Task: estimate the PBEsol result for tetragonal MoWS₆ [P4mm, No. 99].
Answer: DOS within ~0.2 eV of EF 0.260 states/eV per atom

Q: What does PBE+D3(BJ) give for TiS2 [P-3m1] (+1% biaxial strain in the (0001) plane) (remark: without LO-TO splitting)?
A: The maximum zone-center phonon frequency (no LO-TO splitting) is 374 cm⁻¹.

Q: What does SevenNet-0 (machine-learned potential) give for Ag2TaNbO6 [R-3]?
A: The atomic volume is 12.6 Å³/atom.

Q: What does r²SCANh give for monoclinic La₂ScGaO₆ [P2₁/c, No. 14] (cell parameters taken from La₂ScInO₆)?
A: The computed direct gap Eg,dir is 5.708 eV.

Task: estimate the PBE result for orthorhombic Rh₃AgB₄ [Pmm2, No. 25] (uniaxial strain ∥ [001]: +1.5%).
Answer: atomic volume 10.7 Å³/atom

Task: estimate the PBEsol result for trigonal Ta₂W₃C₂N₃ [P3m1, No. 156] ((0001) biaxial strain, ε = +1%).
Answer: strain perpendicular to the (0001) plane -0.407 %

Q: What does PBE give for In2AsSb [P-4m2]?
A: The E_f is -0.17 eV per atom.

Q: What does r²SCAN give for tetragonal MoAl₂ [P4/mmm, No. 123] ((001) biaxial strain, ε∥ = +1.5%, ε⊥ = 0)?
A: The DOS within ~0.2 eV of EF is 0.463 states/eV per atom, the average Fermi velocity is 4.321 10⁵ m/s, the strain-induced change in total energy is 6.199 meV atom⁻¹ and the average in-plane stress (σxx + σyy)/2 (tensile > 0) is 3.394 GPa.